Computed values

Compound, System, Functional, Remark, Result
Mn-doped rocksalt ZnO with 16.7% of the cation sites substituted, "zero stress, one Zn40Mn8O48 special quasirandom structure (SQS)", r²SCAN+rVV10, "the same calculation in HSE06 missed its lab check; a structure has almost no gap, so the k-mesh may be too coarse", calculated band-gap energy (counting any defect levels) 0.03 eV
Ca-Hf co-doped wurtzite Al0.67Sc0.33N with 4.17% Ca and 4.17% Hf on the cation sites, "zero stress, one Al28Sc16Hf2Ca2N48 special quasirandom structure (SQS)", r²SCAN+rVV10, the same calculation in HSE06 missed its lab check, calculated band-gap energy (counting any defect levels) 3.31 eV
"monoclinic HfO2 (P21/c) alloyed with Ba and Ta at 6.25% and 12.5% of the metal sites, respectively", "zero stress, one Hf26Ta4Ba2O64 special quasirandom structure (SQS)", r²SCAN+rVV10, not checked against measurements, calculated band-gap energy (counting any defect levels) 3.80 eV
rock salt Al0.67Sc0.33N with Zn on 4.17% of the cation sites and Si on 4.17% of the cation sites, "stress-free, one quasi-random Al28Sc16Si2Zn2N48 cell", DFT (PBEsol), the same calculation in HSE06 missed its lab check, calculated band-gap energy (counting any defect levels) 1.22 eV
"(La, Nb)-codoped t-ZrO2 (P42/nmc) with dopants on 6.25% and 6.25% of cation sites, respectively", "Zr28La2Nb2O64 SQS supercell, one configuration, matched to the polar phase's (001) plane at 0% biaxial strain, own lowest-energy orientation", HSE06 on r²SCAN+rVV10 geometries, not checked against measurements, calculated band-gap energy (counting any defect levels) 4.84 eV
polar orthorhombic ZrO2 (space group 29) with a cation-site Sn fraction of 6.25%, "(001) epitaxial film, 0% biaxial strain, alloy modeled by one Zr30Sn2O64 SQS", r²SCAN+rVV10, not checked against measurements, calculated band-gap energy (counting any defect levels) 4.20 eV
polar Pca2₁ phase of ZrO2 with 3.12 cat.% Ba and 3.12 cat.% Mo, "no applied stress, one quasirandom Zr30BaMoO64 supercell, lowest-energy route found for polarity inversion of 32 f.u., path unconstrained", HSE06 on r²SCAN+rVV10 geometries, -, calculated band-gap energy (at the transition state) 3.57 eV
Ga-doped antipolar orthorhombic Pbca Hf0.25Zr0.75O2 with 6.25% Ga on the cation sites and 1.56% charge-compensating O vacancies on the O sites, "zero stress, one Zr23Hf7Ga2O63 special quasirandom structure (SQS)", DFT (r2SCAN), not checked against measurements, calculated band-gap energy (counting any defect levels) 4.16 eV
wurtzite GaN doped with 33.3% Nd on the cation sites, "zero stress, one Ga32Nd16N48 special quasirandom structure (SQS)", hybrid DFT (HSE06), this method missed its lab check; 4f levels left out, calculated band-gap energy (counting any defect levels) 2.55 eV
rutile TiO2 with 2 Sc for Ti and 1 W for Ti in 16 formula units, "lowest arrangement found, stress-free, space group Cm", HSE06 on r²SCAN+rVV10 geometries, not checked against measurements; the rutile cell can't hold a distortion that may lower it, calculated band-gap energy 3.33 eV
zinc blende AlN with Li on 2.08% of the cation sites and Hf on 4.17% of the cation sites, "stress-free, one quasi-random Al45Hf2LiN48 cell", HSE06 on r²SCAN+rVV10 geometries, this method missed its lab check, calculated band-gap energy (counting any defect levels) 3.06 eV
Ho-doped monoclinic Hf0.5Zr0.5O2 (P21/c) with Ho on 6.25% of cation sites and charge-compensating vacancies on 1.56% of O sites, "zero stress, one Hf15Zr15Ho2O63 special quasirandom structure (SQS)", HSE06 on r²SCAN+rVV10 geometries, not checked against measurements; 4f levels left out, calculated band-gap energy (counting any defect levels) 5.24 eV
polar orthorhombic HfO2 (space group 29) with a cation-site Ti fraction of 12.5%, "Hf28Ti4O64 SQS supercell, one configuration, matched to the polar phase's (001) plane at 0% biaxial strain, own lowest-energy orientation", HSE06 on r²SCAN+rVV10 geometries, not checked against measurements, calculated band-gap energy (counting any defect levels) 4.59 eV
polar orthorhombic (Pca21) Hf0.5Zr0.5O2 with Ti on 12.5% of the cation sites, "(001) film at +2% biaxial strain, one quasi-random Hf14Zr14Ti4O64 cell, uniform polarization reversal with the polar and spacer layers swapping roles", HSE06 on r²SCAN+rVV10 geometries, -, calculated band-gap energy (at the transition state) 4.67 eV
antipolar orthorhombic (Pbca) Hf0.5Zr0.5O2 with Ba on 3.12% of the cation sites and compensating vacancies on 1.56% of the O sites, "clamped to the polar phase's (111) plane at +2% biaxial strain, in its own lowest orientation, one quasi-random Zr16Hf15BaO63 cell", DFT (r2SCAN), not checked against measurements, calculated band-gap energy (counting any defect levels) 4.27 eV
RP-phase Ba4Hf3O10, "(001)-oriented film under 0% biaxial strain, space group I4/mmm", HSE06 on r²SCAN+rVV10 geometries, not checked against measurements, calculated band-gap energy 5.19 eV
180° ferroelectric domain wall parallel to (110) in the polar orthorhombic (Pca2_1) phase of Hf0.75Zr0.25O2, "a twin that exchanges a and b, by the operation (b,-a,-c), cations ordered with one Zr in each 12-atom cell", HSE06 on r²SCAN+rVV10 geometries, not checked against measurements, "calculated band-gap energy (of a single domain, on the supercell's k-mesh) 5.83 eV; calculated band-gap energy (with the walls, on the supercell's k-mesh) 5.73 eV; VBM position relative to the single-domain VBM 0.06 eV; CBO relative to a single domain -0.04 eV"
vertically stacked bilayer of ZrSSe over HfSe2 (ZrSSe ordered S-Zr-Se from below) in AbC BcA stacking, "anion positions in capital letters, lowest plane first, strained to remove the lattice mismatch", HSE06 on r²SCAN+rVV10 geometries, not checked against measurements, calculated band-gap energy 1.07 eV
perovskite CaTiO3 with 1 Bi for Ca and 1 K for Ca in 8 formula units, "lowest arrangement found, stress-free, space group Pmm2", HSE06 on r²SCAN+rVV10 geometries, not checked against measurements; functionals give different space groups, calculated band-gap energy 3.72 eV
"Hf0.75Zr0.25O2 + 3.12 at.% Si (cation basis), orthorhombic Pbca, antipolar", "zero stress, one Hf23Zr8SiO64 special quasirandom structure (SQS)", r²SCAN+rVV10, not checked against measurements, calculated band-gap energy (counting any defect levels) 4.31 eV
Pb/F co-substituted anatase TiO2 with 1 Pb on the Ti sublattice and 2 F on the O sublattice per 16 f.u., "lowest-energy configuration found, relaxed to zero stress, space group P-4m2", DD-PBE0 on r²SCAN+rVV10 geometries, not checked against measurements, calculated band-gap energy 2.99 eV
polar orthorhombic HfO2 (space group 29) with a cation-site Ce fraction of 6.25%, "(001) film, +1% biaxial strain, one Hf30Ce2O64 SQS, lowest-barrier unconstrained switching path found, 32 f.u.", HSE06 on r²SCAN+rVV10 geometries, -, calculated band-gap energy (at the transition state) 4.01 eV
"P42/nmc Hf0.5Zr0.5O2 containing 3.12 cation% Mg, compensating O vacancies on 1.56% and further uncompensated O vacancies on 1.56% of the O sites", "zero stress, one Zr16Hf15MgO62 special quasirandom structure (SQS)", DFT (PBEsol), not checked against measurements, calculated band-gap energy (counting any defect levels) 1.27 eV
Ca-Ti co-doped wurtzite Al0.67Sc0.33N with 2.08% Ca and 2.08% Ti on the cation sites, "no applied stress, one quasirandom Al30Sc16TiCaN48 supercell, lowest-energy route found for polarity inversion of 48 f.u., path unconstrained", HSE06 on r²SCAN+rVV10 geometries, -, calculated band-gap energy (at the transition state) 2.65 eV
"zinc and silicon co-doped Al0.67Sc0.33N, hexagonal BN-like polymorph with planarity enforced, 2.08% and 2.08% of cation sites respectively", "zero stress, one Al30Sc16SiZnN48 special quasirandom structure (SQS)", HSE06 on r²SCAN+rVV10 geometries, this method missed its lab check, calculated band-gap energy (counting any defect levels) 2.91 eV
polar orthorhombic Hf0.5Zr0.5O2 (space group 29) with a cation-site Sn fraction of 6.25%, "(001) film, -2% biaxial strain, Hf15Zr15Sn2O64 SQS cell, homogeneous polarization switching via Pbcm with O crossing the cation planes", HSE06 on r²SCAN+rVV10 geometries, -, calculated band-gap energy (at the transition state) 5.55 eV
Ca-Si co-doped wurtzite Al0.67Sc0.33N with 8.33% Ca and 8.33% Si on the cation sites, "zero external stress, single Al24Sc16Si4Ca4N48 SQS cell, concerted ferroelectric switching via layered hexagonal geometry", HSE06 on r²SCAN+rVV10 geometries, -, calculated band-gap energy (at the transition state) 2.65 eV
a bilayer of WSiGeN4 (N-Si-N-W-N-Ge-N from the bottom) on WSiGeN4 (N-Ge-N-W-N-Si-N from the bottom) in AbBcBbA BcCaCcB stacking, "sites lettered from the bottom, anions in capitals", HSE06 on r²SCAN+rVV10 geometries, not checked against measurements, calculated band-gap energy 2.06 eV
layered hexagonal (held flat) GaN with Sr on 4.17% of the cation sites and Hf on 4.17% of the cation sites, "stress-free, one quasi-random Ga44Sr2Hf2N48 cell", DFT (r2SCAN), the same calculation in HSE06 missed its lab check, calculated band-gap energy (counting any defect levels) 1.71 eV